Calculated properties

ZrCu6Al (space group P4/mmm) / r²SCAN / atomic volume 13 A^3/atom
monoclinic KNaIn2Br4 (space group P2/m, #10) / SCAN (remark: doubtful: it includes the strain energy of another functional's geometry) / formation energy per atom -1.4 eV/atom
tetragonal Rb2PtF4Cl2 (space group I4/mmm, #139), lattice fixed to that of Cs2PtF4Cl2 / optB88-vdW / calculated direct gap Eg,dir 1.832 eV
hexagonal HfTiSi (space group P-62m, #189) / HSE06 (remark: doubtful: it includes the strain energy of another functional's geometry) / formation energy per atom -0.8 eV/atom